tetragonal Br4CsH2K in I422
functional: SCAN
electron effective mass: 0.37 electron masses

hcp Cd in P63/mmc, at 1.5 GPa
functional: r²SCAN
density of states within about 0.2 eV of the Fermi level: 0.253 states/eV per atom

monoclinic Ca4O5S3Sn2 in Pm, (001) biaxial strain, ε = +0.5%
functional: PBEsol
energy relative to the unstrained cell: 0.303 meV/atom
mean in-plane stress, positive in tension: 0.723 GPa

Co4Fe3Pd in P-6m2
functional: LDA
density of states within about 0.2 eV of the Fermi level: 1.717 states/eV per atom
spin polarisation near the Fermi level: -6.77 %
largest spin moment on one atom: 2.173 μB

monoclinic Ge3Sc4Si in Cm
functional: SevenNet-l3i5 (machine-learned potential)
shear modulus (Hill average): 37.97 GPa
Young's modulus (Hill average): 100.5 GPa
Poisson's ratio (Hill average): 0.324
longitudinal speed of sound in a polycrystal: 5.608 km/s
transverse speed of sound in a polycrystal: 2.862 km/s
elastic Debye temperature: 357.4 K

orthorhombic Al4SSe4Te in Pmm2, (100) biaxial strain, ε = -1.5%
functional: r²SCAN
calculated band gap: 2.82 eV

rhombohedral InNaSe2 in R-3m
functional: PBEsol
remark: doubtful
mean electronic relative permittivity: 7.552
long-wavelength refractive index (mean over directions): 2.748

PdAuCu3In in P3m1
functional: PET-OMat-S (machine-learned potential)
formation energy: -0.11 eV per atom